First-principles data

## film of ScAl3(100) on Nb5Te4(110)
r²SCAN+rVV10 results
work of separation (WoS): 1.16 J/m²
minimum interfacial distance: 2.74 Å
V_CPD: -0.0814 eV

## R-3m Bi2Te2Se(0001) on P-3m1 Ag2BaS2(0001)
r²SCAN+rVV10 with HSE06 band edges results
valence band offset of the film with respect to the substrate: -0.285 eV
conduction band offset of the film with respect to the substrate: -1.98 eV

## TiGe2 on BeTe(001)
r²SCAN with HSE06 band edges results
remark: this method failed a lab check: a barrier's change between two contacts on one III–V crystal; this method failed a lab check: a barrier's change between two nitrides or other such compounds on Si or Ge
Schottky barrier to the conduction band: 1.79 eV
Schottky barrier to the valence band: 0.622 eV

## Im-3m Li(110) on P63/mmc WB2(10-12)
r²SCAN+rVV10 results
work of separation (WoS): 2.84 J/m²
minimum interfacial distance: 2.15 Å
V_CPD: -1.56 eV

## film of NiB(010) on MnO2(100)
r²SCAN+rVV10 results
minimum interfacial distance: 1.90 Å
interfacial dipole: -2.10 eV

## film of Ca2Si(001) on AsS2(100)
r²SCAN+rVV10 results
work of separation (WoS): 1.60 J/m²
minimum interfacial distance: 2.19 Å
interfacial dipole: -1.82 eV

## Fd-3m C(100) on Fd-3m Lu2Ti2O7(100)
r²SCAN+rVV10 results
work of separation (WoS): 1.34 J/m²
minimum interfacial distance: 1.38 Å
interfacial dipole: 0.275 eV

## As2Te3(100) covered by Bi2OS2(001)
r²SCAN+rVV10 with HSE06 band edges results
valence band offset of the film with respect to the substrate: -0.535 eV
conduction band offset of the film with respect to the substrate: -0.261 eV